Within a collision-limit estimate on ωB97M-V//PBE0-D3(BJ), the gas-phase reaction AlMe(NMe2)2 → Al(NMe2)2 + Me (remark: not checked against measurements) is found to have a log10 of an upper bound on the high-pressure rate constant in s⁻¹ at 200 °C of -22.6, a log10 of an upper bound on the high-pressure rate constant in s⁻¹ at 300 °C of -15.5 and a log10 of an upper bound on the high-pressure rate constant in s⁻¹ at 400 °C of -10.6.
Within a collision-limit estimate on ωB97M-V//PBE0-D3(BJ), the gas-phase reaction Fe(dmap)3 → Fe(dmap)2 + dmap (dmap: 1-dimethylamino-2-propoxo) (remark: not checked against measurements; a ground state's spin is unsure) is found to have a log10 of an upper bound on the high-pressure rate constant in s⁻¹ at 200 °C of -6.9, a log10 of an upper bound on the high-pressure rate constant in s⁻¹ at 300 °C of -1.9 and a log10 of an upper bound on the high-pressure rate constant in s⁻¹ at 400 °C of 1.5.
Within a collision-limit estimate on ωB97M-V//PBE0-D3(BJ), the gas-phase reaction Hf(NMe2)(OiPr)3 → Hf(NMe2)(OiPr)2 + OiPr (remark: not checked against measurements) is found to have a log10 of an upper bound on the high-pressure rate constant in s⁻¹ at 200 °C of -35.2, a log10 of an upper bound on the high-pressure rate constant in s⁻¹ at 300 °C of -25.6 and a log10 of an upper bound on the high-pressure rate constant in s⁻¹ at 400 °C of -18.8.
the gas-phase reaction CrCl4 → CrCl3 + Cl was studied in a collision-limit estimate on CCSD(T)//PBE0-D3(BJ) (remark: not checked against measurements; a large T1 diagnostic), where its log10 of an upper bound on the high-pressure rate constant in s⁻¹ at 200 °C equals -8.9, its log10 of an upper bound on the high-pressure rate constant in s⁻¹ at 300 °C equals -4.4 and its log10 of an upper bound on the high-pressure rate constant in s⁻¹ at 400 °C equals -1.2.
the gas-phase reaction In(SH)3 → In(SH)2 + SH was studied in a collision-limit estimate on ωB97M-V//PBE0-D3(BJ) (remark: not checked against measurements), where its log10 of an upper bound on the high-pressure rate constant in s⁻¹ at 200 °C equals -15.4, its log10 of an upper bound on the high-pressure rate constant in s⁻¹ at 300 °C equals -9.5 and its log10 of an upper bound on the high-pressure rate constant in s⁻¹ at 400 °C equals -5.4.
Within a collision-limit estimate on CCSD(T)//PBE0-D3(BJ), the gas-phase reaction AlF3(OH2) → AlF3 + H2O (remark: not checked against measurements) is found to have a log10 of an upper bound on the high-pressure rate constant in s⁻¹ at 200 °C of 3.1, a log10 of an upper bound on the high-pressure rate constant in s⁻¹ at 300 °C of 5.4 and a log10 of an upper bound on the high-pressure rate constant in s⁻¹ at 400 °C of 7.0.
Within a collision-limit estimate on r²SCAN-D4//PBE0-D3(BJ), the gas-phase reaction Ti(NH2)(OMe)3 → Ti(OMe)3 + NH2 (remark: not checked against measurements) is found to have a log10 of an upper bound on the high-pressure rate constant in s⁻¹ at 200 °C of -17.9, a log10 of an upper bound on the high-pressure rate constant in s⁻¹ at 300 °C of -11.4 and a log10 of an upper bound on the high-pressure rate constant in s⁻¹ at 400 °C of -6.8.
the gas-phase reaction [AlMe2Br]2 → 2 AlMe2Br was studied in a collision-limit estimate on ωB97M(2)//PBE0-D3(BJ) (remark: not checked against measurements), where its log10 of an upper bound on the high-pressure rate constant in s⁻¹ at 200 °C equals 6.2, its log10 of an upper bound on the high-pressure rate constant in s⁻¹ at 300 °C equals 8.4 and its log10 of an upper bound on the high-pressure rate constant in s⁻¹ at 400 °C equals 9.9.
the gas-phase reaction [ZnH(OH)]2 → 2 ZnH(OH) was studied in a collision-limit estimate on PBE0-D3(BJ) (remark: not checked against measurements), where its log10 of an upper bound on the high-pressure rate constant in s⁻¹ at 200 °C equals 1.4, its log10 of an upper bound on the high-pressure rate constant in s⁻¹ at 300 °C equals 4.2 and its log10 of an upper bound on the high-pressure rate constant in s⁻¹ at 400 °C equals 6.1.
the gas-phase reaction FeCpH(CO)2 → FeH(CO)2 + Cp was studied in a collision-limit estimate on r²SCAN-D4//PBE0-D3(BJ) (remark: not checked against measurements; a ground state's spin is unsure), where its log10 of an upper bound on the high-pressure rate constant in s⁻¹ at 200 °C equals -27.1, its log10 of an upper bound on the high-pressure rate constant in s⁻¹ at 300 °C equals -18.3 and its log10 of an upper bound on the high-pressure rate constant in s⁻¹ at 400 °C equals -12.2.
the gas-phase reaction Al(triaz)3 → Al(triaz)2 + triaz (triaz: 1,3-diisopropyltriazenido) was studied in a collision-limit estimate on PBE0-D3(BJ) (remark: not checked against measurements), where its log10 of an upper bound on the high-pressure rate constant in s⁻¹ at 200 °C equals -23.7, its log10 of an upper bound on the high-pressure rate constant in s⁻¹ at 300 °C equals -15.5 and its log10 of an upper bound on the high-pressure rate constant in s⁻¹ at 400 °C equals -9.7.
Within a collision-limit estimate on ωB97M-V//PBE0-D3(BJ), the gas-phase reaction GaCl2(iPr-amd) → GaCl2 + iPr-amd (iPr-amd: N,N'-diisopropylacetamidinato) (remark: not checked against measurements) is found to have a log10 of an upper bound on the high-pressure rate constant in s⁻¹ at 200 °C of -25.1, a log10 of an upper bound on the high-pressure rate constant in s⁻¹ at 300 °C of -17.1 and a log10 of an upper bound on the high-pressure rate constant in s⁻¹ at 400 °C of -11.5.
the gas-phase reaction GaMe2(acac) → GaMe2 + acac (acac: acetylacetonato) was studied in a collision-limit estimate on ωB97M(2)//PBE0-D3(BJ) (remark: not checked against measurements), where its log10 of an upper bound on the high-pressure rate constant in s⁻¹ at 200 °C equals -30.3, its log10 of an upper bound on the high-pressure rate constant in s⁻¹ at 300 °C equals -21.4 and its log10 of an upper bound on the high-pressure rate constant in s⁻¹ at 400 °C equals -15.1.
Within a collision-limit estimate on CCSD(T)//PBE0-D3(BJ), the gas-phase reaction CuCl(PF3) → CuCl + PF3 (remark: not checked against measurements) is found to have a log10 of an upper bound on the high-pressure rate constant in s⁻¹ at 200 °C of -0.4, a log10 of an upper bound on the high-pressure rate constant in s⁻¹ at 300 °C of 2.8 and a log10 of an upper bound on the high-pressure rate constant in s⁻¹ at 400 °C of 5.0.
the gas-phase reaction Bi(OH)2 → Bi(OH) + OH was studied in a collision-limit estimate on CCSD(T)//PBE0-D3(BJ) (remark: not checked against measurements), where its log10 of an upper bound on the high-pressure rate constant in s⁻¹ at 200 °C equals -11.6, its log10 of an upper bound on the high-pressure rate constant in s⁻¹ at 300 °C equals -6.7 and its log10 of an upper bound on the high-pressure rate constant in s⁻¹ at 400 °C equals -3.2.
the gas-phase reaction InMe2(NH2) → InMe2 + NH2 was studied in a collision-limit estimate on CCSD(T)//PBE0-D3(BJ) (remark: not checked against measurements), where its log10 of an upper bound on the high-pressure rate constant in s⁻¹ at 200 °C equals -17.4, its log10 of an upper bound on the high-pressure rate constant in s⁻¹ at 300 °C equals -11.2 and its log10 of an upper bound on the high-pressure rate constant in s⁻¹ at 400 °C equals -6.9.
Within a collision-limit estimate on r²SCAN-D4//PBE0-D3(BJ), the gas-phase reaction Te(SiMe3)2 → Te(SiMe3) + SiMe3 (remark: not checked against measurements; spin-orbit coupling is treated only roughly) is found to have a log10 of an upper bound on the high-pressure rate constant in s⁻¹ at 200 °C of -10.4, a log10 of an upper bound on the high-pressure rate constant in s⁻¹ at 300 °C of -5.2 and a log10 of an upper bound on the high-pressure rate constant in s⁻¹ at 400 °C of -1.5.
Within a collision-limit estimate on ωB97M(2)//PBE0-D3(BJ), the gas-phase reaction Fe(acnac)2 → Fe(acnac) + acnac (acnac: 4-methylamino-3-penten-2-onato) (remark: not checked against measurements; a ground state's spin is unsure) is found to have a log10 of an upper bound on the high-pressure rate constant in s⁻¹ at 200 °C of -29.5, a log10 of an upper bound on the high-pressure rate constant in s⁻¹ at 300 °C of -20.7 and a log10 of an upper bound on the high-pressure rate constant in s⁻¹ at 400 °C of -14.6.
the gas-phase reaction GeCl2(OH)2 → GeCl2(OH) + OH was studied in a collision-limit estimate on ωB97M-V//PBE0-D3(BJ) (remark: not checked against measurements), where its log10 of an upper bound on the high-pressure rate constant in s⁻¹ at 200 °C equals -26.9, its log10 of an upper bound on the high-pressure rate constant in s⁻¹ at 300 °C equals -19.0 and its log10 of an upper bound on the high-pressure rate constant in s⁻¹ at 400 °C equals -13.5.
Within a collision-limit estimate on ωB97M(2)//PBE0-D3(BJ), the gas-phase reaction SMe2 → SMe + Me (remark: not checked against measurements) is found to have a log10 of an upper bound on the high-pressure rate constant in s⁻¹ at 200 °C of -15.8, a log10 of an upper bound on the high-pressure rate constant in s⁻¹ at 300 °C of -9.9 and a log10 of an upper bound on the high-pressure rate constant in s⁻¹ at 400 °C of -5.7.
Within a collision-limit estimate on CCSD(T)//PBE0-D3(BJ), the gas-phase reaction Zr(NH2)(OMe)3 → Zr(NH2)(OMe)2 + OMe (remark: not checked against measurements) is found to have a log10 of an upper bound on the high-pressure rate constant in s⁻¹ at 200 °C of -32.9, a log10 of an upper bound on the high-pressure rate constant in s⁻¹ at 300 °C of -23.8 and a log10 of an upper bound on the high-pressure rate constant in s⁻¹ at 400 °C of -17.3.
Within a collision-limit estimate on PBE0-D3(BJ), the gas-phase reaction Co(Me-amd)3 → Co(Me-amd)2 + Me-amd (Me-amd: N,N'-dimethylacetamidinato) (remark: not checked against measurements; the functionals disagree widely; a ground state's spin is unsure) is found to have a log10 of an upper bound on the high-pressure rate constant in s⁻¹ at 200 °C of 4.4, a log10 of an upper bound on the high-pressure rate constant in s⁻¹ at 300 °C of 7.5 and a log10 of an upper bound on the high-pressure rate constant in s⁻¹ at 400 °C of 9.7.
the gas-phase reaction AlCl2(NHEt) → AlCl2 + NHEt was studied in a collision-limit estimate on r²SCAN-D4//PBE0-D3(BJ) (remark: not checked against measurements), where its log10 of an upper bound on the high-pressure rate constant in s⁻¹ at 200 °C equals -23.8, its log10 of an upper bound on the high-pressure rate constant in s⁻¹ at 300 °C equals -16.3 and its log10 of an upper bound on the high-pressure rate constant in s⁻¹ at 400 °C equals -11.0.
the gas-phase reaction SeMe(nPr) → SeMe + nPr was studied in a collision-limit estimate on r²SCAN-D4//PBE0-D3(BJ) (remark: not checked against measurements), where its log10 of an upper bound on the high-pressure rate constant in s⁻¹ at 200 °C equals -7.0, its log10 of an upper bound on the high-pressure rate constant in s⁻¹ at 300 °C equals -2.5 and its log10 of an upper bound on the high-pressure rate constant in s⁻¹ at 400 °C equals 0.7.